DFT results

compound	symmetry	system	method	remark	polycrystalline shear wave velocity [km s⁻¹]	Debye temperature Θ<sub>D</sub> from the average sound velocity [K]
Co<sub>3</sub>La<sub>2</sub>MnP<sub>4</sub>	P-4m2	on the lattice of La2MnIr3P4	PBEsol	-	3.070	398.0
Cd<sub>2</sub>S<sub>3</sub>Sn	C2/m	C2/m order	PBEsol	-	2.288	276.6
Ag5Pt4Ni	Pmmm	-	LDA	-	1.537	211.0
CaCuFeP<sub>2</sub>	I-4m2	-	PBEsol	not the ground state	3.864	522.3
CuF<sub>4</sub>Pb	C2/m	-	r2SCAN	-	1.835	246.9
Cu2HgGeSe3Te	Ama2	-	PET-MAD-S 1.6 (machine-learned potential)	-	1.821	208.9
PdSiTi	P-62m	-	PBEsol	-	3.558	484.6
Cu<sub>2</sub>HgSe<sub>2</sub>SiTe<sub>2</sub>	Ama2	-	PET-MAD-S 1.6 (machine-learned potential)	-	1.846	209.8
AlCdCuTe<sub>3</sub>	Cm	-	PBEsol	-	1.913	207.3
CaGaLi<sub>2</sub>	Fm-3m	-	r2SCAN	-	2.391	294.1
AsMgPSi	C2	C2 order	SevenNet-0 (machine-learned potential)	-	2.744	324.7
Ag2CuAsSe4	Ama2	-	PET-MAD-S 1.6 (machine-learned potential)	-	1.248	146.1